Computed values

compound  case  functional  remark  mean tilt of the tails from the surface normal [degrees]
bare Cu(100)  ordered monolayer of the phosphonic acid C18H39O3P (R-PO(OH)2 → RPO3* + H2, R = octadecyl), 4.51 molecules per nm², 2 per cell  rev-vdW-DF2  this kind of calculation missed its lab check; such tilts were far too large  36.5
bare (0001)-oriented ruthenium surface  ordered monolayer of the phosphonic acid C11H26NO3P (R-PO(OH)2 → RPO3H* + ½ H2, R = 11-aminoundecyl), 4.54 molecules per square nanometre, with 2 in the computational cell  rev-vdW-DF2  this kind of calculation missed its lab check; such tilts were far too large  39.5
bare (110)-oriented tungsten surface  ordered monolayer of the thiol C11H24S (R-SH → RS* + ½ H2, R = undecyl), 4.04 molecules per square nanometre, with 2 in the computational cell  rev-vdW-DF2  this kind of calculation missed its lab check; such tilts were far too large  43.5
bare (0001)-oriented α-Al2O3 substrate  ordered monolayer of the carboxylic acid C12H24O2 (R-COOH → RCOO* + H*, R = undecyl, H* on a surface anion), 3.41 molecules per square nanometre, with 2 in the computational cell  rev-vdW-DF2  this kind of calculation missed its lab check; such tilts were far too large  54
bare (110)-oriented molybdenum surface  ordered monolayer of the thiol C12H10S (R-SH → RS* + ½ H2, R = biphenyl-4-yl), 4.09 molecules per square nanometre, with 2 in the computational cell  rev-vdW-DF2  this kind of calculation missed its lab check; such tilts were far too large  24
hydroxylated α-cristobalite SiO2(101) with 4.9 OH/nm² as single silanols  ordered monolayer of the aminosilane C10H16F9NSi (O-H* + R-SiMe2(NMe2) → O-SiMe2R* + HNMe2, R = 1H,1H,2H,2H-perfluorohexyl), 2.45 molecules per square nanometre, with 2 in the computational cell  rev-vdW-DF2  this kind of calculation missed its lab check; such tilts were far too large  38
bare monoclinic HfO2(-111) substrate  ordered monolayer of the thiol C11H22S (R-SH → RS* + H*, R = undec-10-enyl, H* on a surface anion), 4.58 molecules per square nanometre, with 2 in the computational cell  rev-vdW-DF2  this kind of calculation missed its lab check; such tilts were far too large; protons moved, so the layer isn't quite the equation's product  41
pristine anatase TiO2(101)  ordered monolayer of the phosphonic acid C11H25O4P (R-PO(OH)2 → RPO3H* + H*, R = 11-hydroxyundecyl, H* on a surface anion), 5.17 molecules per square nanometre, with 2 in the computational cell  rev-vdW-DF2  this kind of calculation missed its lab check; such tilts were far too large; protons moved, so the layer isn't quite the equation's product  24
bare Ir(111)  ordered monolayer of the thiol C12H26S (R-SH → RS* + ½ H2, R = dodecyl), 4.49 molecules per nm², 2 per cell  rev-vdW-DF2  this kind of calculation missed its lab check; such tilts were far too large  38
Si(100)-(2×1):H with one H per dimer Si  ordered monolayer of the alkyne C12H5F17 (Si-H* + R-C≡CH → Si-CH=CHR*, R = 1H,1H,2H,2H-perfluorodecyl), 2.26 molecules per square nanometre, with 2 in the computational cell  rev-vdW-DF2  this kind of calculation missed its lab check; such tilts were far too large  54
bare (111)-oriented silver surface  ordered monolayer of the thiol C11H24S (R-SH → RS* + ½ H2, R = undecyl), 3.97 molecules per square nanometre, with 2 in the computational cell  rev-vdW-DF2  this kind of calculation missed its lab check; without the metal adatoms that real thiolates bind; such tilts were far too large  48
bare Au(111)  ordered monolayer of the alkyne C20H38 (R-C≡CH → RCC* + ½ H2, R = octadecyl), 3.92 molecules per nm², 2 per cell  rev-vdW-DF2  this kind of calculation missed its lab check; such tilts were far too large; without the herringbone reconstruction  49.5
bare (111)-oriented platinum surface  ordered monolayer of the thiol C12H10S (R-SH → RS* + ½ H2, R = biphenyl-4-yl), 4.28 molecules per square nanometre, with 2 in the computational cell  rev-vdW-DF2  this kind of calculation missed its lab check; such tilts were far too large  33
bare (111) surface of Cu2O  ordered monolayer of the carboxylic acid C7H6O2 (R-COOH → RCOO* + H*, R = phenyl, H* on a surface anion), 4.84 molecules per square nanometre, with 3 in the computational cell  rev-vdW-DF2  this kind of calculation missed its lab check; such tilts were far too large; a non-stoichiometric surface may be more stable; not every molecule is bonded to the surface; protons moved, so the layer isn't quite the equation's product; includes a rearrangement of the surface  22.3
bare (100) surface of TiN  ordered monolayer of the alkyne C14H26 (R-C≡CH → RCC* + ½ H2, R = dodecyl), 4.48 molecules per square nanometre, with 2 in the computational cell  rev-vdW-DF2  this kind of calculation missed its lab check; such tilts were far too large  37
bare monoclinic WO3(001) substrate  ordered monolayer of the thiol C8H18S (R-SH → RS* + H*, R = octyl, H* on a surface anion), 3.69 molecules per square nanometre, with 2 in the computational cell  rev-vdW-DF2  this kind of calculation missed its lab check; such tilts were far too large; protons moved, so the layer isn't quite the equation's product  49